{"formula": "amorphous InGaZnO4 (cooled at 270 K/ps)", "case": "O atom (bonded to 1 In, 1 Ga and 1 Zn; 2.89 Å from the defect) at an O vacancy (charge 0; the missing O was bonded to 1 In, 1 Ga and 1 Zn; nearest metals Ga at 1.6 Å, In at 2.4 Å, Zn at 2.5 Å, Zn at 2.8 Å and In at 3.0 Å)", "xc": "DFT-r2SCAN", "remark": "not checked against measurements; a learned potential made the glass; it may ionize in a larger cell; with the core hole its sign may differ", "initial-state O 1s binding-energy shift (relative to its element's mean in the defect-free film) [eV]": -0.08, "initial-state O 1s binding-energy shift (relative to the same atom without the defect) [eV]": -0.07}